When BiGaO₂(CO₃) [Pnma, no. 62] is calculated with r²SCAN+rVV10, the cell volume per atom is 13.0 Å³ per atom.

We ran r2SCAN on YNiB [P2₁/c, no. 14] (no spin) and found that its cell volume per atom is 14.9 Å³ per atom.

We ran r²SCAN+rVV10 on Mo₂Sb₂Te [Pbcn, no. 60] (no spin) and found that its cell volume per atom is 20.5 Å³ per atom.

When MgRu₆Si₅ [Immm, no. 71] is calculated with r2SCAN, the cell volume per atom is 12.6 Å³ per atom.